When infinite-layer SrCuO<sub>2</sub> (+1.6% (001) biaxial strain) is calculated with DFT-r2SCAN, the lowest optical phonon at the zone centre (negative if imaginary) is 148.4 cm⁻¹.
When MgAg<sub>2</sub>GeO<sub>4</sub> in I-4 is calculated with DFT-r2SCAN, the lowest optical phonon at the zone centre (negative if imaginary) is 44.65 cm⁻¹.
We ran MACE-MPA-0 (machine-learned potential) on Ga<sub>5</sub>AlSb<sub>4</sub>As<sub>2</sub> in P3m1 and found that its lowest optical phonon at the zone centre (negative if imaginary) is 18.43 cm⁻¹.
When NbAuAl<sub>2</sub> in P4/mmm (-2% (100) biaxial strain) is calculated with DFT-HSE06, the lowest optical phonon at the zone centre (negative if imaginary) is 92.44 cm⁻¹.